Simulation summary

Crystal; Space group; Case; Theory; Remark; Result
Ru; P63/mmc; Si-F pair (Si on Ru's site and F off-centre on a vacant Ru site), 96-site supercell, 3.23 Å apart, on lattice sites 2.65 Å apart, sharing no host neighbours, F beside 3 Ru; RPBE on rescaled r2SCAN geometries; "the same calculation in r2SCAN missed its lab check on indium's pairs in Cu and Ag; may include binding to the vacancy beside F; the interaction reaches far, so further shells and periodic images may matter"; binding energy of the complex (positive if association is favoured) 0.307 eV
one Re atom on a free-standing trigonal-prismatic (1H) WSe2 monolayer missing one Se atom from its upper face; -; -; rev-vdW-DF2 on r2SCAN+rVV10 geometries; the same calculation in r2SCAN+rVV10 missed its lab check; "binding energy at the most stable site, relative to the free atom (positive = bound) 4.81 eV; relative energy of the permeation transition state (reference: isolated atom) -2.57 eV; lowest-energy-site energy with respect to an adatom on the pristine monolayer -3.86 eV; E_TS for penetration vs. adatom on the pristine sheet -1.62 eV"
Co; Fm-3m; N-O pair (interstitial N and interstitial O), 108-site supercell, 2.54 Å apart, sharing 2 host neighbours, N beside 6 Co, O beside 6 Co; RPBE on rescaled r2SCAN geometries; not checked against measurements; binding energy of the complex (positive if association is favoured) -0.084 eV
Mo; Im-3m; Al-Cl pair (Al on Mo's site and Cl on Mo's site), 108-site supercell, 2.85 Å apart, on lattice sites 3.15 Å apart, sharing 4 host neighbours; DFT-r2SCAN; "this method missed its lab check on indium's pairs in Cu and Ag; may not be converged with the k-mesh"; binding energy of the complex (positive if association is favoured) -0.045 eV
CuAl2; I4/mcm; Ru-C pair (Ru on Cu's site and interstitial C), θ phase structure, 96-site supercell; PBEsol on rescaled r2SCAN geometries; not checked against measurements; E_b of the most stable configuration found (E_b > 0 for attraction) 0.228 eV
Al; Fm-3m; Si_Al-O_i pair, supercell of 108 sites, pair distance 4.41 Å, 1 shared host neighbour, O with 4 neighbouring Al; RPBE on rescaled r2SCAN geometries; not checked against measurements; binding energy of the complex (positive if association is favoured) -0.006 eV
Cu; Fm-3m; Zn-Cl pair (Zn on Cu's site and Cl on Cu's site), 108-site supercell; PBEsol on rescaled r2SCAN geometries; the same calculation in r2SCAN missed its lab check on indium's pairs in Cu and Ag; E_b of the most stable configuration found (E_b > 0 for attraction) 0.010 eV
nickel silicide (NiSi); Pnma; Pt_Ni–C_Ni pair (with C off-center), MnP-type structure, 96-site supercell; DFT-r2SCAN; "not checked against measurements; may include binding to the vacancy beside C; the interaction reaches far, so further shells and periodic images may matter"; E_b of the most stable configuration found (E_b > 0 for attraction) 0.303 eV